First-principles data

| compound | case | functional | bond angle B-F-Ge [degrees] |
|---|---|---|---|
| diamond-cubic Ge | substitutional B complexed with a F interstitial, at the measured lattice, charge 0, Cs symmetry, atom: the defect's F, with 1 B and 1 Ge as neighbours | r²SCAN | 166 |